An In atom (in C5H13InNO; bonded to C and O, and to 2 O of the surface) of the adsorbed product of the step O-InMe(dmp)* + H2O → O-In(OH)(dmp)* + CH4 (earlier: InMe2(dmp) binds at O-H and loses Me as CH4; dmp = 3-dimethylaminopropyl) on hydroxylated wurtzite ZnO(0001), with 5.6 bridging OH per nm² (coverage 0.92 per nm²) was studied in PBEsol ΔSCF on r2SCAN+rVV10 geometries (remark: its lab check passed, but had no case like this; the slab has an unscreened polarization field; the slab's own field lowers the top's lines by roughly 0.2 eV against the substrate's; its calibration, in a metal, may not carry over; the product may have lower forms), where its In 3d5/2 binding energy (referenced to the vacuum level of the adsorbate-free surface, calibrated to one measured line) equals 447.39 eV. Within ωB97M-V//ωB97X-D3(BJ), the product complex of the gas-phase ligand exchange Sn(N(CH3)2)4 + Zn(C2H5)2 → Sn(N(CH3)2)3(C2H5) + Zn(N(CH3)2)(C2H5) (spin-zero state) (remark: not checked against measurements) is found to have an enthalpy relative to the separated reactants at 298 K of -108.6 kJ/mol. An O atom (bonded to 2 In and 1 Zn; to 3 In and 1 Zn without the defect; 2.88 Å from the defect) at an O vacancy holding one H (charge -1; as H on metal; the missing O was bonded to 4 In; nearest metals In at 1.9 Å, In at 2.0 Å, In at 2.3 Å, In at 2.9 Å and Zn at 3.7 Å) in amorphous InZnO_x (In/Zn = 5/1) was studied in r²SCAN (remark: such values missed their lab check; a learned potential made the glass; it may ionize in a larger cell; metals trap two of the electrons, and in HSE06 such forms are almost never as stable as charge +1), where its C_Q (e²qQ/h) of ¹⁷O equals 3.86 MHz and its electric-field-gradient (EFG) asymmetry η equals 0.70. An Au interstitial (Au_i) in argutite (germanium dioxide) was studied in r2SCAN with HSE06 band edges (remark: a lower state may be missing; a charge may not be stable), where its maximum stable charge state equals 5 e. Hf on C's site in C (Fd-3m) (in its lowest form at each charge) was studied in HSE, where its ΔE_f (q = 0) at a hydrostatic volume change ΔV/V_0 = -1.5% equals 697 meV, its ΔE_f (q = 0) at a hydrostatic volume change ΔV/V_0 = +1.5% equals -682 meV, its strain-induced change in formation energy of the defect in charge state 0, most favourable orientation, (001) biaxial strain of -2% equals 1626 meV, its strain-induced change in formation energy of the defect in charge state 0, most favourable orientation, (001) biaxial strain of +2% equals -1610 meV, its strain-induced shift in formation energy for the lowest-energy defect orientation, uniaxial stress along [110], -1% strain, q = 0 equals 272 meV and its strain-induced shift in formation energy for the lowest-energy defect orientation, uniaxial stress along [110], +1% strain, q = 0 equals -522 meV. Within optB88-vdW//rev-vdW-DF2, an adlayer of hfac on Ir(100) (1.86 nm² cell, hfac: hexafluoroacetylacetonate) (remark: not checked against measurements) is found to have an integral formation energy per adsorbate at 0.5 nm⁻² coverage, vs. H2O(g), CH4(g), HF(g) and H2(g) of 7.58 eV, an integral formation energy per adsorbate at 1.1 nm⁻² coverage, vs. H2O(g), CH4(g), HF(g) and H2(g) of 7.53 eV, an integral formation energy per adsorbate at 1.6 nm⁻² coverage, vs. H2O(g), CH4(g), HF(g) and H2(g) of 7.52 eV, an integral formation energy per adsorbate at 2.1 nm⁻² coverage, vs. H2O(g), CH4(g), HF(g) and H2(g) of 7.70 eV and an integral formation energy per adsorbate at 2.7 nm⁻² coverage, vs. H2O(g), CH4(g), HF(g) and H2(g) of 8.04 eV. A surface Hf atom (bonded to 6 O, and to O of the adsorbate; 1.5 Å below the adsorbate-free surface's top heavy atom; one of 2 alike) beside intact adsorbed Hf(OiPr)4 on hydroxyl-covered monoclinic HfO2(-111) with OH densities of 2.3 nm⁻² (terminal) and 2.3 nm⁻² (bridging) (areal coverage of 0.57 per square nanometer) was studied in r2SCAN on r2SCAN+rVV10 geometries, where its Hf Bader charge (ground state) equals 2.67 e and its Bader charge on Hf in the core-hole state, including the charge of the hole equals 2.82 e. lone In adatom on a suspended 1H-MoS2 sheet, one layer thick, strained 6% in biaxial tension, with two nearest S vacancies on opposite surfaces was studied in RPBE on r2SCAN+rVV10 geometries (remark: not checked against measurements; the saddle is unconfirmed; assumes that the spin changes freely; leaving the opening costs more), where its through-plane migration barrier across the sheet from the landing site equals 1.22 eV and its penetration barrier through the sheet from the most stable site equals 1.03 eV.